First-principles data

Ruddlesden–Popper Sr3V2O7 [I4/mmm]; r2SCAN meta-GGA; magnetization M: 0.17 μ_B/atom
AgAuS [C2/c]; PBEsol+D3(BJ) (remark: doubtful: it includes the strain energy of another functional's geometry); total energy with respect to the P21/m-ordered phase: 4.738 meV per atom